Calculated properties

CCSD(T)//ωB97X-D3(BJ) predicts that gaseous MoCl3(NCMe) (name: (acetonitrile)trichloromolybdenum) (remark: not checked against measurements; the ion may have a lower form) has an adiabatic EA (anion rearranges during geometry optimization) of 2.61 eV.
ωB97M-V//ωB97X-D3(BJ) gives gaseous Zr(OMe)3(OMe2) (name: (dimethyl ether)trimethoxozirconium) (remark: not checked against measurements) an AEA (anion consists of loosely bound fragments) of 0.02 eV.
r2SCAN-D4//ωB97X-D3(BJ) gives gaseous HfO2 (name: hafnium dioxide) an adiabatic electron affinity (EA_a) of 2.08 eV.
ωB97M-V//ωB97X-D3(BJ) gives gaseous CrO2(NEtMe) (name: (ethylmethylamido)dioxochromium) (remark: not checked against measurements) an adiabatic electron affinity (EA_a) of 2.20 eV.
ωB97M-V//ωB97X-D3(BJ) predicts that gaseous MoCl2(NCMe)2 (name: bis(acetonitrile)dichloromolybdenum) (remark: not checked against measurements; the ion may have a lower form) has an adiabatic EA (anion rearranges during geometry optimization) of 1.65 eV.
PBE0-D3(BJ)//ωB97X-D3(BJ) predicts that gaseous ScCl3(NCMe) (name: (acetonitrile)trichloroscandium) (remark: not checked against measurements) has an adiabatic EA (anion rearranges during geometry optimization) of 1.55 eV and a vertical detachment energy of the isomerized anion of 3.43 eV.
ωB97M-V//ωB97X-D3(BJ) predicts that gaseous YH(NMe2) (name: (dimethylamido)hydridoyttrium) (remark: not checked against measurements) has an adiabatic electron affinity (EA_a) of 0.76 eV.
PBE0-D3(BJ)//ωB97X-D3(BJ) gives gaseous CdO (name: cadmium monoxide) (remark: not checked against measurements; the neutral has a lower form; this method's vertical and adiabatic electronic energies are in an impossible order, so at least one is poor) an adiabatic electron affinity (EA_a) of 2.02 eV.
ωB97M-V//ωB97X-D3(BJ) gives gaseous HfCl2(NH3) (name: amminedichlorohafnium) (remark: not checked against measurements; spin-contaminated) an AEA (anion consists of loosely bound fragments) of 0.68 eV and a VDE of the anion (dissociated into weakly bound fragments) of 1.55 eV.
r2SCAN-D4//ωB97X-D3(BJ) predicts that gaseous BCl2(NC4H8) (name: dichloro(pyrrolidino)borane) (remark: not checked against measurements; the ion is at best metastable; a dipole-bound anion wouldn't show in this basis) has an adiabatic electron affinity (EA_a) of -0.44 eV.
ωB97M-V//ωB97X-D3(BJ) gives gaseous Al(Me-amd)2 (name: bis(N,N'-dimethylacetamidinato)aluminium) (remark: not checked against measurements) an adiabatic EA (anion rearranges during geometry optimization) of 0.42 eV.
r2SCAN-D4//ωB97X-D3(BJ) predicts that gaseous TiH (name: titanium monohydride) has an adiabatic electron affinity (EA_a) of 0.54 eV.